DFT results

Crystal  Symmetry  System  Functional  Remark  Result  expt.
zincblende aluminium arsenide  -  -3% biaxial strain in the (001) plane  GW (G₀W₀@PBE)  -  calculated energy band gap 1.82 eV  unstrained AlAs (F-43m): band gap 2.16 eV (approximate)
TaMoGeSi3  Amm2  -  r²SCAN  -  formation energy from the elements -0.30 eV per atom  -
ordered Mg0.5Zn0.5O  P3m1, #156  P3m1 order with 50% unlike pairs  r2SCAN+D3(BJ)  -  calculated energy band gap 2.31 eV  Mg0.5Zn0.5O (alloy): band gap 4.5 eV (film, metastable solid solution)
Ba2TaSnO6  P4/mmm, #123  -1.2% biaxial strain in the (100) plane  GGA-PBEsol  doubtful  electronic DOS in a window of about ±0.2 eV centered on the Fermi energy 0.124 states/eV per atom  -
B2 CoAl  Pm-3m  +3% uniaxial strain along [111]  SevenNet-0 (machine-learned potential)  -  minimum optical phonon frequency ω_min at the Γ point (imaginary modes negative) 209.8 cm⁻¹  -
AgInAsCl  I2_12_12_1, #24  -  HSE06@PBE  -  calculated energy band gap 0.87 eV  -
Sc3GaAl2N6  Cm, #8  +1.12% shear strain between [100] and [001]  MACE-MPA-0 (machine-learned potential)  -  energy difference ΔE with respect to the unstrained lattice 0.391 meV atom⁻¹; σ_shear 0.887 GPa  -
chalcopyrite zinc tin diarsenide  I-42d, #122  at 6 GPa  PET-OMat-S (machine-learned potential)  -  minimum optical phonon frequency ω_min at the Γ point (imaginary modes negative) 42.57 cm⁻¹  -
GeSe  -  sheet, +1.5% uniaxial strain along a shortest lattice vector  revTPSS  -  ionization potential (IP) 4.39 eV  -
PtCo3GeSi3  Pm, #6  +1.2% biaxial strain in the (001) plane  GGA-PBE  -  D(EF) 0.364 states/eV per atom; energy difference ΔE with respect to the unstrained lattice 3.471 meV atom⁻¹; mean in-plane normal stress in the tension-positive convention 3.422 GPa  -
YScTaNbO8  P2, #3  -2.4% uniaxial strain along [001]  GGA-PBEsol  -  calculated energy band gap 3.64 eV  -
CsCl-type cobalt monosilicide  -  -  GGA-PBE  -  V/N 10.8 A^3/atom  -